Computed values

dissociative (e,2e) ionization of gas-phase WF(OH) to OH⁺ and neutral WF by PBE0-D3(BJ)//ωB97X-D3(BJ) (remark: not checked against measurements; a ground state's spin is unsure) => thermochemical threshold E_th(0 K) 18.01 eV
gaseous SiF(NMe2)2, name: bis(dimethylamido)fluorosilicon by ωB97X-D3(BJ) => minimum Hirshfeld-partitioned net spin population of an N(CH₃)₂ ligand 0.11, max Hirshfeld ρ_spin (one NMe2 ligand) 0.14